Computed values

GGA-PBEsol gives As3Ga4P [P-43m] a hole effective mass (harmonic mean over directions) of 0.106 m0, a Voigt–Reuss–Hill shear modulus of 45.53 GPa, an isotropic Young's modulus in the Voigt–Reuss–Hill (VRH) scheme of 113.1 GPa, a largest normal-mode wavenumber at the simulation cell's Brillouin-zone center of 336.5 cm⁻¹, an energy of mixing ΔE_mix (reference states: GaAs and GaP, both in space group F-43m) of 6.051 meV atom⁻¹ and a Voigt-Reuss-Hill Poisson ratio ν_VRH of 0.242.
GGA-PBE gives MgZnSe2 [R-3m] (remark: doubtful) a hole effective mass (harmonic mean over directions) of 0.599 m0.
PBEsol+SOC gives GaAlN2 [R3m] (at 3 GPa) a hole effective mass (harmonic mean over directions) of 0.514 m0.
GGA-PBEsol gives C2GeSi [P-4m2] (uniaxially strained by -0.5% along [001]) a hole effective mass (harmonic mean over directions) of 0.416 m0, a Voigt–Reuss–Hill shear modulus of 167.6 GPa, an isotropic Young's modulus in the Voigt–Reuss–Hill (VRH) scheme of 395.6 GPa, a c11 of 461.8 GPa and a c12 of 28.75 GPa.